Calculated properties

AM05 run on CdHfO3 (cadmium hafnate) (R-3, #148), +2.4% biaxial strain in the (10-10) plane, other dimensions held finished: theoretical band gap = 2.68 eV